Computed values

- tetragonal Mg₂AgInSe₄ (space group I4̄2m): LAK calculated band gap 1.95 eV
- cubic cadmium oxide (space group F4̄3m): r2SCAN Γ-point frequency of the computational cell's topmost phonon branch 469.2 cm-1
- orthorhombic Ti₃WN₂ (space group Imm2): revTPSS (remark: doubtful: the average over energy may be far from the value at the Fermi level itself, and can even change the other way) D(E) averaged from about 0.2 eV below to about 0.2 eV above E_F 0.663 states/eV per atom
- monoclinic Zr₂TiNiSi₄ (space group Pm): PET-OMat-S (machine-learned potential) (remark: without LO-TO splitting) highest optical phonon frequency at Γ 401 cm-1